pristine TiN(100), tricarbonyl(2,3-dimethylbutadiene)ruthenium adsorbed on a full inhibitor layer of bis(dimethylamino)dimethylsilane (bound by SiMe2(NMe2)2 → SiC4H12N* + C2H6N*; 1.1 per nm²), less one molecule per cell,, in-plane cell area 1.78 nm²
functional: r²SCAN+rVV10
shortest distance from the molecule's O to the surface's Ti: 2.14 Å
shortest distance from the molecule's C to the surface's Ti: 2.13 Å
height of the precursor's Ru above the undisturbed layer's top heavy atom: 0.4 Å
net Bader charge of the adsorbed molecule: -1.23 e

amorphous In-Ga-Zn oxide (In:Ga:Zn = 1:1:4), O atom (bonded to 3 In and 1 Zn; 2.88 Å from the defect) at interstitial H (charge -1; as H on metal; nearest metals In at 1.8 Å, In at 2.0 Å, Zn at 3.0 Å, Zn at 3.0 Å and Zn at 3.2 Å)
functional: HSE06 on r²SCAN geometries
remark: such values missed their lab check; a learned potential made the glass; usually not the lowest form at this charge; includes a lasting rearrangement of the glass
quadrupole coupling C_Q of ¹⁷O: 2.46 MHz

Na2Si2O5 in the amorphous state, reaction Na-O + H2O → Na-OH + H-O of one molecule with one Na-O bond, at one 2.48 Å bond chosen for a low-lying TS, where the attacked Na has 4 O neighbors and the leaving O has 1 Si and 3 Na, at 96°, 120° and 121° to the bond
functional: rev-vdW-DF2 on r²SCAN+rVV10 geometries
remark: not checked against measurements; a learned potential made the glass; other bonds change too; the search is unsure in glasses with a metal; includes a lasting rearrangement of the glass
energy of the molecule beside the bond before it reacts (relative to the free gas and the empty glass): -1.10 eV

copper (Cu) (space group Fm-3m), freestanding 1.43-nm-thick (100)-oriented thin film, number of atomic layers: 8, T: 300 K, transport axis: [001]
functional: r²SCAN
remark: not checked against measurements
ballistic conductance per width (Fermi level shifted by -0.2 eV): 18.2 G₀/nm
ballistic conductance per width (Fermi level shifted by -0.1 eV): 18.6 G₀/nm
ballistic conductance per width (Fermi level shifted by +0.1 eV): 19.4 G₀/nm
ballistic conductance per width (Fermi level shifted by +0.2 eV): 19.7 G₀/nm

IGZO (ZnInGaO4) (space group R3m), As incorporated on the In sublattice, ordered structural model, uncharged defect, orientation-averaged
functional: HSE06 (partly with r²SCAN force constants) + T-matrix and Boltzmann transport
remark: the same calculation in r2SCAN missed its lab check; the real, disordered material conducts heat much less well
lattice thermal conductivity at 300 K (1e17 defects/cm³): 25.4 W/(m K)
lattice thermal conductivity at 300 K (1e18 defects/cm³): 25.3 W/(m K)
lattice thermal conductivity at 300 K (1e19 defects/cm³): 24.7 W/(m K)
lattice thermal conductivity at 300 K (1e20 defects/cm³): 21.3 W/(m K)
lattice thermal conductivity at 300 K (1e21 defects/cm³): 13.3 W/(m K)

[Au(C2O4)(OH)]²⁻ in aqueous solution, linear, singlet, ligand bound by 1 carboxyl O; ligand, in any protonation state: oxalate
functional: ωB97M-V/SMD//B3LYP-D4 with 12 explicit outer waters
total intrinsic atomic orbital charge on the outer waters: -0.48 e

gaseous GeF(NH2)3⁺, doublet, cation of: triaminofluorogermane
functional: ωB97X-D3(BJ)
zero-point energy: 2.177 eV

(111) surface of silicon with one F atop every top-layer Si atom, etch step (*Si)2SiF2 + HF(g) → (*Si)SiF3 + *SiH (HF breaking the Si-Si back bond; once the site has reacted with 1 F2), 1.15 nm² slab cell
functional: rev-vdW-DF2//r²SCAN+rVV10
remark: r2SCAN+rVV10 missed its lab check on barriers; an adsorbed atom starts beneath the surface
activation barrier (from the adsorbed state): 1.25 eV
transition-state energy (relative to the separated reactants): 1.10 eV
overall barrier (largest rise from any state to a later one): 1.25 eV